Calculated properties

At the RPBE//rev-vdW-DF2 level, the reaction AlH3(N(CH3)3)* → AlH2(N(CH3)3)* + H* on Al-terminated Al3Ti(110) precovered with 17.9 Ti per nm² (cell cross-section 1.4 nm^2) (remark: the surface itself rearranges; the program warned about an electronic state; the top lies below the separated reactants or products) shows a transition-state energy relative to the gas-phase reactant of -3.27 eV and a ΔE$_{TS}$ relative to the clean surface (gas-phase reference for both) of -2.80 eV. According to RPBE//rev-vdW-DF2, the reaction Rh(acac)(CO)2* → Rh(CH3C(O)CHC(CH2)O)(CO)2* + H* on Rh(211) precovered with 5.6 Al per nm² (1.78 nm² cell, acac: acetylacetonate) has a transition-state energy relative to the gas-phase reactant of -1.56 eV. At the r2SCAN+rVV10//rev-vdW-DF2 level, the reaction NiCp(NO)* → Ni(cyclo[CCHCHCHCH])(NO)* + H* on Ni/Si-terminated NiSi(111) precovered with 5.2 CH3 per nm² (cell cross-section 1.16 nm^2) (remark: the same calculation in rev-vdW-DF2 missed its lab check on clean surfaces' barriers; the barrier may be too high, as the path starts above the reactants' lowest state; the layer rearranges into a higher form than its reference, and a lower one may exist) shows a transition-state energy relative to the gas-phase reactant of 0.67 eV and a ΔE$_{TS}$ relative to the clean surface (gas-phase reference for both) of 2.26 eV. According to RPBE//rev-vdW-DF2, the reaction Ti(CH3CH(CH3)O)4* → Ti(CH3CH(CH3)O)3* + CH3CH(CH3)O* on Si-terminated C54-TiSi2(111) precovered with 3.3 N(CH3)2 per nm² (1.82 nm² cell) (remark: only an estimate, as no saddle converged) has a transition-state energy relative to the gas-phase reactant of 3.02 eV. According to rev-vdW-DF2, the reaction MoO2F2* → MoO2F* + F* on Mo(110) precovered with 10.7 F per nm² (1.12 nm² cell) (remark: this method missed its lab check on clean surfaces' barriers; the layer has a lower arrangement that the search missed; the saddle has no imaginary mode on a rigid slab; the layer rearranges into a higher form than its reference, and a lower one may exist; an earlier saddle may be higher) has a transition-state energy relative to the gas-phase reactant of -2.95 eV and a ΔE$_{TS}$ relative to the clean surface (gas-phase reference for both) of 0.66 eV. At the r2SCAN+rVV10//rev-vdW-DF2 level, the reaction C$_{2}$H$_{2}$* → CHC* + H* on Ru/Si-terminated CsCl-type RuSi(110) precovered with 14.4 Si per nm² (cell cross-section 0.97 nm^2) (remark: the same calculation in rev-vdW-DF2 missed its lab check on clean surfaces' barriers; the barrier may be too high, as the path starts above the reactants' lowest state; the surface itself rearranges; the barrier may be too low, as DFT didn't follow the whole path) shows a transition-state energy relative to the gas-phase reactant of -0.67 eV and a ΔE$_{TS}$ relative to the clean surface (gas-phase reference for both) of 0.10 eV. At the optB88-vdW//rev-vdW-DF2 level, the reaction Al(CH3CH(CH2)CH3)3* → Al(CH3CH(CH2)CH3)2* + CH3CH(CH2)CH3* on Al/Sc-terminated Al3Sc(111) precovered with 6.9 Cl per nm² (2.03 nm² cell) (remark: the same calculation in rev-vdW-DF2 missed its lab check on clean surfaces' barriers; the layer rearranges into a higher form than its reference, and a lower one may exist; any barrier to entering the layer is left out) shows a transition-state energy relative to the gas-phase reactant of -0.39 eV. According to r2SCAN+rVV10//rev-vdW-DF2, (CH$_{3}$)$_{3}$CNH$_{2}$(ads) → CH$_{3}$C(CH$_{2}$)(CH$_{3}$)NH$_{2}$(ads) + H(ads) on Ru(0001) at a CH$_{2}$CHCHCH$_{2}$ precoverage of 2.0 nm⁻² (cell cross-section 1.02 nm^2) (remark: the same calculation in rev-vdW-DF2 missed its lab check on clean surfaces' barriers; any barrier to entering the layer is left out) has a transition-state energy relative to the gas-phase reactant of -0.48 eV. At the rev-vdW-DF2 level, the reaction Ti(N(CH3)2)2Cl2* → Ti(N(CH3)2)Cl2* + N(CH3)2* on Al-terminated γ-TiAl(110) precovered with 7.3 Cl per nm² (1.37 nm² cell) (remark: this method missed its lab check on clean surfaces' barriers; the layer has a lower arrangement that the search missed; the surface itself rearranges; counts from the reactant's rearranged layer; the top may be too high, as its layer is in a higher form than the reactant's; the search may have missed a lower arrangement of the layer; may include a further rebuilding of the surface; the layer is metastable; any barrier to entering the layer is left out) shows a transition-state energy relative to the gas-phase reactant of -0.07 eV. According to rev-vdW-DF2, the reaction Co(acac)2* → Co(acac)* + acac* on Co/Si-terminated CoSi(100) precovered with 3.8 I per nm² (1.56 nm² cell, acac: acetylacetonate) (remark: this method missed its lab check on clean surfaces' barriers; the surface itself rearranges; the search may have missed a lower arrangement of the layer; a lower path may have been missed; only an estimate, as no saddle converged) has a transition-state energy relative to the gas-phase reactant of -1.58 eV. According to optB88-vdW//rev-vdW-DF2, NH$_{3}$(ads) → NH$_{2}$(ads) + H(ads) on Ir(111) at a PF$_{3}$ precoverage of 2.9 nm⁻² (cell cross-section 1.03 nm^2) (remark: the same calculation in rev-vdW-DF2 missed its lab check on clean surfaces' barriers; any barrier to entering the layer is left out) has a transition-state energy relative to the gas-phase reactant of 0.04 eV. According to rev-vdW-DF2, the MoI$_{4}$* → MoI$_{3}$* + I* step on Si-terminated t-MoSi$_{2}$(112) at a CH$_{3}$ precoverage of 6.5 nm⁻² (cell cross-section 1.24 nm^2) (remark: this method missed its lab check on clean surfaces' barriers; the layer has a lower arrangement that the search missed; the barrier may be far too high, as the path may not begin at the reactant's lowest pose; the surface itself rearranges; the layer rearranges into a higher form than its reference, and a lower one may exist; close to its periodic image, so may depend on the cell's size; may include a further rebuilding of the surface; getting through the layer probably has a higher barrier) has a transition-state energy relative to the gas-phase reactant of 0.35 eV. According to rev-vdW-DF2, the reaction Cu(acac)2* → Cu(acac)* + acac* on Al-terminated θ-CuAl2(001) precovered with 1.6 CH3CH(CH2)CH3 per nm² (1.83 nm² cell, acac: acetylacetonate) (remark: this method missed its lab check on clean surfaces' barriers; the surface itself rearranges; counts from the reactant's rearranged layer) has a transition-state energy relative to the gas-phase reactant of -4.89 eV. According to rev-vdW-DF2, the dissociation of adsorbed Al(CH$_{3}$)$_{2}$Cl into adsorbed Al(CH$_{3}$)$_{2}$ and Cl on Al/Co-terminated CoAl(110) with 14.3 preadsorbed Al atoms per nm² (cell cross-section 0.91 nm^2) (remark: this method missed its lab check on clean surfaces' barriers; further bonds break past the saddle) has a transition-state energy relative to the gas-phase reactant of -1.41 eV. According to rev-vdW-DF2, Cl elimination from adsorbed Nb(CH$_{3}$)$_{3}$Cl$_{2}$ to adsorbed Nb(CH$_{3}$)$_{3}$Cl on Si-terminated NbSi$_{2}$(10-12) already carrying 7.8 Cl/nm² (cell cross-section 1.53 nm^2) (remark: this method missed its lab check on clean surfaces' barriers; the layer has a lower arrangement that the search missed; the surface itself rearranges; the layer rearranges into a higher form than its reference, and a lower one may exist) has a transition-state energy relative to the gas-phase reactant of 2.88 eV. According to r2SCAN+rVV10//rev-vdW-DF2, the reaction Pt(CH3)3(Cp)* → Pt(cyclo[CCHCHCHCH])(CH3)3* + H* on Si-terminated PtSi(011) (axes b < a < c) precovered with 17.7 Pt per nm² (cell cross-section 1.58 nm^2) (remark: the same calculation in rev-vdW-DF2 missed its lab check on clean surfaces' barriers; the surface itself rearranges) has a transition-state energy relative to the gas-phase reactant of -1.17 eV. According to r2SCAN+rVV10//rev-vdW-DF2, the reaction SiH2Cl2* → SiH2Cl* + Cl* on Si-terminated TaSi2(10-12) precovered with 7.9 Br per nm² (1.53 nm² cell) (remark: the same calculation in rev-vdW-DF2 missed its lab check on clean surfaces' barriers; the layer has a lower arrangement that the search missed; the surface itself rearranges; the layer rearranges into a higher form than its reference, and a lower one may exist; may include a further rebuilding of the surface; only an estimate, as no saddle converged) has a transition-state energy relative to the gas-phase reactant of 2.20 eV. According to RPBE//rev-vdW-DF2, SiH$_{2}$I$_{2}$* → SiHI$_{2}$* + H* on Br-precovered, Si-terminated tetragonal WSi$_{2}$(112) (6.4 Br/nm²) (cell cross-section 1.24 nm^2) (remark: the layer has a lower arrangement that the search missed; the surface itself rearranges; the layer rearranges into a higher form than its reference, and a lower one may exist) has a transition-state energy relative to the gas-phase reactant of 3.13 eV. At the optB88-vdW//rev-vdW-DF2 level, the reaction Ru(dmbd)(CO)3* → Ru(dmbd)(CO)2* + CO* on Al-terminated RuAl(100) precovered with 22.3 Ru per nm² (1.61 nm² cell, dmbd: 2,3-dimethylbutadiene) (remark: the same calculation in rev-vdW-DF2 missed its lab check on clean surfaces' barriers; the search may have missed a lower arrangement of the layer) shows a transition-state energy relative to the gas-phase reactant of -5.09 eV. At the RPBE//rev-vdW-DF2 level, the reaction Ni(CO)4* → Ni(CO)3* + CO* on Ni-terminated δ-Ni2Si(100) (axes b < a < c) precovered with 22.9 Ni per nm² (cell cross-section 1.05 nm^2) shows a transition-state energy relative to the gas-phase reactant of -1.05 eV.